With rev-vdW-DF2, we obtain for the reaction HfCp2Cl* → HfCpCl* + (Cp)* on Hf/N-terminated HfN(100) a Hf-C distance in the transition state (breaking bond) of 2.98 Å, a magnitude of the transition state's imaginary frequency (rigid slab) of 85 cm-1, a net Bader charge on the adsorbate in the transition state of -0.90 e and a zero-point correction to the forward barrier of 0.04 eV.